First-principles data

amorphous ternary oxide containing indium and gallium in a mole ratio of 1 to 2, O atom (bonded to 3 Ga at 1.83 to 1.88 Å), quenched structure 5, no defects | r²SCAN with semicore states (remark: such values missed their lab check; a learned potential made the glass) | ¹⁷O quadrupolar coupling constant C_Q: 5.37 MHz
a-InGaZnO (In:Ga:Zn = 1:4:1), O atom (bonded to 3 Ga at 1.86 to 1.91 Å), quenched structure 3, no defects | r²SCAN with semicore states (remark: such values missed their lab check; a learned potential made the glass) | ¹⁷O quadrupolar coupling constant C_Q: 5.36 MHz
a-InGaZnO (In:Ga:Zn = 4:1:1), O atom (bonded to 4 In; 3.11 Å from the defect) at an O vacancy (charge +2; the missing O was bonded to 4 In; nearest metals In at 2.2 Å, In at 2.5 Å, In at 2.5 Å, In at 2.6 Å and In at 3.1 Å) | HSE06 on r²SCAN geometries (remark: such values missed their lab check; a learned potential made the glass) | ¹⁷O quadrupolar coupling constant C_Q: 2.72 MHz
amorphous In-Ga-Zn oxide (In:Ga:Zn = 5:1:6), O atom (bonded to 1 In, 1 Ga and 1 Zn at 1.85 to 2.14 Å), defect-free, quenched sample 7 | r²SCAN with semicore states (remark: such values missed their lab check; a learned potential made the glass) | ¹⁷O quadrupolar coupling constant C_Q: 4.42 MHz
a-InGaZnO (In:Ga:Zn = 1:3:2), O atom (bonded to 1 Ga and 2 Zn at 1.85 to 1.91 Å), quenched structure 6, no defects | r²SCAN with semicore states (remark: such values missed their lab check; a learned potential made the glass) | ¹⁷O quadrupolar coupling constant C_Q: -3.47 MHz
amorphous ternary oxide containing gallium and zinc in a mole ratio of 1 to 1, O atom (bonded to 3 Ga; 3.66 Å from the defect) at an O vacancy (charge 0; the missing O was bonded to 3 Ga; nearest metals Ga at 1.5 Å, Ga at 1.9 Å, Ga at 2.1 Å, Zn at 3.2 Å and Zn at 3.6 Å) | HSE06 on r²SCAN geometries (remark: such values missed their lab check; a learned potential made the glass; includes a lasting rearrangement of the glass) | ¹⁷O quadrupolar coupling constant C_Q: 5.87 MHz
amorphous ternary oxide containing gallium and zinc in a mole ratio of 5 to 1, O atom (bonded to 2 Ga; to 3 Ga without the defect; 3.92 Å from the defect) at an O vacancy holding one H (charge -1; as H on metal; the missing O was bonded to 2 Ga and 2 Zn; nearest metals Zn at 1.6 Å, Ga at 1.8 Å, Ga at 2.1 Å, Zn at 2.2 Å and Ga at 3.2 Å) | r2SCAN meta-GGA (remark: such values missed their lab check; a learned potential made the glass; metals trap two of the electrons; the sign means little, as η is near 1) | ¹⁷O quadrupolar coupling constant C_Q: -5.53 MHz | EFG tensor asymmetry: 0.93
amorphous ternary oxide containing indium and gallium in a mole ratio of 1 to 5, O atom (bonded to 3 Ga; 3.19 Å from the defect) at an O vacancy (charge +2; the missing O was bonded to 3 Ga; nearest metals Ga at 1.6 Å, Ga at 2.0 Å, Ga at 2.1 Å, In at 2.9 Å and Ga at 3.6 Å) | r2SCAN meta-GGA (remark: such values missed their lab check; a learned potential made the glass) | ¹⁷O quadrupolar coupling constant C_Q: 5.99 MHz | EFG tensor asymmetry: 0.42
amorphous ternary oxide containing indium and gallium in a mole ratio of 3 to 1, O atom (bonded to 3 In and 1 Ga; to 2 In and 1 Ga without the defect; 3.90 Å from the defect) at an O vacancy (charge +2; the missing O was bonded to 3 In and 1 Ga; nearest metals In at 1.9 Å, In at 2.2 Å, Ga at 2.4 Å, In at 2.6 Å and In at 3.3 Å) | r2SCAN meta-GGA (remark: such values missed their lab check; a learned potential made the glass) | ¹⁷O quadrupolar coupling constant C_Q: -2.84 MHz | EFG tensor asymmetry: 0.68
amorphous In-Ga oxide (In:Ga = 1:1), O atom (bonded to 1 In and 2 Ga; 3.64 Å from the defect) at an O vacancy holding one H (charge +1; as H on metal; the missing O was bonded to 1 In and 2 Ga; nearest metals Ga at 1.6 Å, In at 2.2 Å, Ga at 2.8 Å, In at 3.4 Å and Ga at 3.6 Å) | LAK on r²SCAN geometries (remark: such values missed their lab check; a learned potential made the glass; includes a lasting rearrangement of the glass) | ¹⁷O quadrupolar coupling constant C_Q: -5.00 MHz
a-InGaZnO (In:Ga:Zn = 1:1:2), O atom (bonded to 1 In and 2 Ga; 3.09 Å from the defect) at an O vacancy holding one H (charge -1; as H on metal; the missing O was bonded to 2 Ga and 1 Zn; nearest metals Ga at 1.5 Å, Ga at 1.7 Å, Zn at 2.1 Å, Zn at 3.2 Å and Zn at 3.4 Å) | LAK on r²SCAN geometries (remark: such values missed their lab check; a learned potential made the glass; metals trap two of the electrons, and in HSE06 such forms are almost never as stable as charge +1) | ¹⁷O quadrupolar coupling constant C_Q: 4.80 MHz
a-InGaZnO (In:Ga:Zn = 1:2:1), O atom (bonded to 2 Ga and 1 Zn; 3.68 Å from the defect) at an O vacancy (charge +2; the missing O was bonded to 1 In and 2 Ga; nearest metals Ga at 2.1 Å, Ga at 2.3 Å, In at 3.2 Å, In at 3.4 Å and Ga at 3.5 Å) | HSE06 on r²SCAN geometries (remark: such values missed their lab check; a learned potential made the glass; the structure isn't a minimum in HSE06; includes a lasting rearrangement of the glass) | ¹⁷O quadrupolar coupling constant C_Q: 4.19 MHz
amorphous ternary oxide containing indium and zinc in a mole ratio of 2 to 1, O atom (bonded to 2 In and 1 Zn; to 3 In and 1 Zn without the defect; 3.92 Å from the defect) at interstitial H (charge +1; as a hydroxyl; nearest metals Zn at 2.3 Å, Zn at 2.4 Å, In at 2.7 Å, Zn at 2.9 Å and In at 2.9 Å) | HSE06 on r²SCAN geometries (remark: such values missed their lab check; a learned potential made the glass) | ¹⁷O quadrupolar coupling constant C_Q: 2.62 MHz
a-InGaZnO (In:Ga:Zn = 2:3:1), O atom (bonded to 1 In and 2 Ga; 3.67 Å from the defect) at an O vacancy (charge 0; the missing O was bonded to 2 In and 2 Ga; nearest metals In at 1.9 Å, Ga at 1.9 Å, Ga at 2.4 Å, In at 2.4 Å and In at 3.6 Å) | HSE06 on r²SCAN geometries (remark: such values missed their lab check; a learned potential made the glass) | ¹⁷O quadrupolar coupling constant C_Q: 5.84 MHz
amorphous ternary oxide containing gallium and zinc in a mole ratio of 1 to 5, O atom (bonded to 4 Zn; 3.38 Å from the defect) at an O vacancy holding one H (charge -1; as H on metal; the missing O was bonded to 4 Zn; nearest metals Zn at 1.6 Å, Zn at 1.8 Å, Zn at 1.8 Å, Zn at 2.5 Å and Zn at 3.4 Å) | LAK on r²SCAN geometries (remark: such values missed their lab check; a learned potential made the glass; metals trap two of the electrons, and in HSE06 such forms are almost never as stable as charge +1) | ¹⁷O quadrupolar coupling constant C_Q: -1.58 MHz
amorphous ternary oxide containing gallium and zinc in a mole ratio of 1 to 2, O atom (bonded to 1 Ga and 3 Zn; 3.79 Å from the defect) at an O vacancy (charge +2; the missing O was bonded to 1 Ga and 3 Zn; nearest metals Zn at 2.1 Å, Zn at 2.3 Å, Zn at 2.5 Å, Ga at 3.1 Å and Zn at 3.3 Å) | HSE06 on r²SCAN geometries (remark: such values missed their lab check; a learned potential made the glass; includes a lasting rearrangement of the glass) | ¹⁷O quadrupolar coupling constant C_Q: -2.57 MHz
amorphous In-Ga-Zn oxide (In:Ga:Zn = 2:1:3), O atom (bonded to 2 In, 1 Ga and 1 Zn; 3.75 Å from the defect) at interstitial H (charge -1; as H on metal; nearest metals Zn at 1.7 Å, In at 1.8 Å, Zn at 2.7 Å, Zn at 2.8 Å and Zn at 3.0 Å) | r2SCAN meta-GGA (remark: such values missed their lab check; a learned potential made the glass; usually not the lowest form at this charge; includes a lasting rearrangement of the glass) | ¹⁷O quadrupolar coupling constant C_Q: 3.19 MHz | EFG tensor asymmetry: 0.89
amorphous Ga-Zn oxide (Ga:Zn = 2:1), O atom (bonded to 2 Ga and 1 Zn; 3.35 Å from the defect) at an O vacancy holding one H (charge -1; as H on metal; the missing O was bonded to 3 Ga; nearest metals Ga at 1.6 Å, Ga at 1.7 Å, Ga at 2.2 Å, Zn at 3.3 Å and Ga at 3.5 Å) | HSE06 on r²SCAN geometries (remark: such values missed their lab check; a learned potential made the glass; metals trap two of the electrons) | ¹⁷O quadrupolar coupling constant C_Q: 5.61 MHz
amorphous ternary oxide containing indium and zinc in a mole ratio of 1 to 1, O atom (of a hydroxyl; neighbours In at 2.20 Å (which has 6 O), In at 2.22 Å (6 O), In at 2.37 Å (6 O); H at 1.020 Å; 1.02 Å from the defect) at interstitial H (charge -1; as a hydroxyl; nearest metals In at 2.5 Å, In at 2.5 Å, In at 2.7 Å, Zn at 2.8 Å and In at 2.9 Å) | r2SCAN meta-GGA (remark: such values missed their lab check; a learned potential made the glass; it may ionize in a larger cell; metals trap two of the electrons, and in HSE06 such forms are almost never as stable as charge +1) | ¹⁷O quadrupolar coupling constant C_Q: -4.63 MHz | EFG tensor asymmetry: 0.24
a-InGaZnO (In:Ga:Zn = 3:2:1), O atom (bonded to 2 Ga and 1 Zn; 3.33 Å from the defect) at an O vacancy (charge +2; the missing O was bonded to 1 In, 1 Ga and 1 Zn; nearest metals Ga at 2.2 Å, In at 2.5 Å, Zn at 2.6 Å, In at 3.1 Å and Ga at 3.5 Å) | LAK on r²SCAN geometries (remark: such values missed their lab check; a learned potential made the glass) | ¹⁷O quadrupolar coupling constant C_Q: 5.96 MHz
In₂O₃ (amorphous), O atom (bonded to 3 In; 3.46 Å from the defect) at interstitial H (charge +1; as a hydroxyl; nearest metals In at 2.6 Å, In at 2.7 Å, In at 3.1 Å, In at 3.3 Å and In at 3.4 Å) | LAK on r²SCAN geometries (remark: such values missed their lab check; a learned potential made the glass; includes a lasting rearrangement of the glass) | ¹⁷O quadrupolar coupling constant C_Q: 3.81 MHz
InGaZnO₄ (amorphous), O atom (bonded to 2 In and 1 Ga; 3.16 Å from the defect) at interstitial H (charge +1; as a hydroxyl; nearest metals Ga at 2.3 Å, In at 2.5 Å, Zn at 2.5 Å, In at 2.8 Å and In at 3.4 Å) | HSE06 on r²SCAN geometries (remark: such values missed their lab check; a learned potential made the glass; includes a lasting rearrangement of the glass) | ¹⁷O quadrupolar coupling constant C_Q: -5.22 MHz
a-InGaZnO (In:Ga:Zn = 10:1:1), O atom (bonded to 3 In and 1 Ga; 3.79 Å from the defect) at an O vacancy with one H 3.1 Å away (charge -1; as H on metal; the missing O was bonded to 4 In; the metals nearest to the vacant site are In at 1.7 Å, In at 1.9 Å, In at 2.2 Å, In at 3.1 Å and In at 3.7 Å) | LAK on r²SCAN geometries (remark: such values missed their lab check; a learned potential made the glass; it may ionize in a larger cell; metals trap two of the electrons, and in HSE06 such forms are almost never as stable as charge +1) | ¹⁷O quadrupolar coupling constant C_Q: -1.95 MHz
a-InGaZnO (In:Ga:Zn = 1:3:6), O atom (bonded to 1 Ga and 3 Zn; 2.99 Å from the defect) at an O vacancy (charge 0; the missing O was bonded to 4 Zn; nearest metals Zn at 1.6 Å, Zn at 1.8 Å, Zn at 1.9 Å, Zn at 2.6 Å and Ga at 3.5 Å) | HSE06 on r²SCAN geometries (remark: such values missed their lab check; a learned potential made the glass) | ¹⁷O quadrupolar coupling constant C_Q: 4.15 MHz
amorphous In-Ga-Zn oxide (In:Ga:Zn = 2:1:2), O atom (bonded to 2 In, 1 Ga and 1 Zn; 3.52 Å from the defect) at interstitial H (charge -1; as H on metal; nearest metals Ga at 1.6 Å, Ga at 1.9 Å, Zn at 3.1 Å, In at 3.1 Å and Ga at 3.4 Å) | LAK on r²SCAN geometries (remark: such values missed their lab check; a learned potential made the glass; usually not the lowest form at this charge; includes a lasting rearrangement of the glass) | ¹⁷O quadrupolar coupling constant C_Q: 2.35 MHz
amorphous ternary oxide containing indium and zinc in a mole ratio of 1 to 5, O atom (bonded to 1 In and 3 Zn; 2.91 Å from the defect) at interstitial H (charge -1; as a hydroxyl; nearest metals Zn at 2.4 Å, Zn at 2.5 Å, Zn at 2.7 Å, Zn at 2.8 Å and Zn at 2.8 Å) | r2SCAN meta-GGA (remark: such values missed their lab check; a learned potential made the glass; it may ionize in a larger cell; metals trap two of the electrons, and in HSE06 such forms are almost never as stable as charge +1) | ¹⁷O quadrupolar coupling constant C_Q: -2.35 MHz | EFG tensor asymmetry: 0.82
a-InGaZnO (In:Ga:Zn = 4:2:3), O atom (bonded to 2 In, 1 Ga and 1 Zn; to 1 In, 1 Ga and 1 Zn without the defect; 2.97 Å from the defect) at an O vacancy holding one H (charge -1; as H on metal; the missing O was bonded to 1 In, 1 Ga and 1 Zn; nearest metals Ga at 1.8 Å, Zn at 2.5 Å, In at 2.6 Å, Zn at 3.0 Å and In at 3.5 Å) | r2SCAN meta-GGA (remark: such values missed their lab check; a learned potential made the glass; it may ionize in a larger cell; metals trap two of the electrons, and in HSE06 such forms are almost never as stable as charge +1) | ¹⁷O quadrupolar coupling constant C_Q: 2.59 MHz | EFG tensor asymmetry: 0.85
a-InGaZnO (In:Ga:Zn = 5:1:3), O atom (bonded to 3 In and 1 Zn; 3.00 Å from the defect) at two interstitial H from a split H2 (charge 0; as one H on metal and a hydroxyl; the metals nearest to either H are Zn at 1.7 Å, Zn at 2.0 Å, In at 2.5 Å, In at 2.6 Å and In at 2.6 Å) | r2SCAN meta-GGA (remark: such values missed their lab check; a learned potential made the glass) | ¹⁷O quadrupolar coupling constant C_Q: 2.25 MHz | EFG tensor asymmetry: 0.30
amorphous In-Zn oxide (In:Zn = 1:2), O atom (bonded to 4 Zn at 1.94 to 2.04 Å), defect-free, quenched sample 7 | r²SCAN with semicore states (remark: such values missed their lab check; a learned potential made the glass; the sign means little, as η is near 1) | ¹⁷O quadrupolar coupling constant C_Q: 1.21 MHz
amorphous In-Zn oxide (In:Zn = 1:3), O atom (bonded to 4 Zn; 3.05 Å from the defect) at interstitial H (charge +1; as a hydroxyl; nearest metals Zn at 2.3 Å, Zn at 2.5 Å, In at 2.6 Å, In at 2.9 Å and Zn at 2.9 Å) | HSE06 on r²SCAN geometries (remark: such values missed their lab check; a learned potential made the glass; includes a lasting rearrangement of the glass) | ¹⁷O quadrupolar coupling constant C_Q: 1.68 MHz
a-InGaZnO (In:Ga:Zn = 2:1:1), O atom (bonded to 4 In; 3.13 Å from the defect) at an O vacancy (charge +2; the missing O was bonded to 1 In and 2 Ga; nearest metals Ga at 1.7 Å, Ga at 2.2 Å, In at 2.3 Å, Zn at 3.1 Å and In at 3.3 Å) | HSE06 on r²SCAN geometries (remark: such values missed their lab check; a learned potential made the glass; includes a lasting rearrangement of the glass) | ¹⁷O quadrupolar coupling constant C_Q: -2.63 MHz